According to HSE06, Y4BSe3 (Cmmm) has a density of states within about 0.4 eV of the Fermi level of 0.227 states/eV per atom, a shear modulus (Hill average) of 55.58 GPa, a Young's modulus (Hill average) of 135.5 GPa, a Poisson's ratio (Hill average) of 0.219, a longitudinal speed of sound in a polycrystal of 5.312 km/s and a transverse speed of sound in a polycrystal of 3.187 km/s.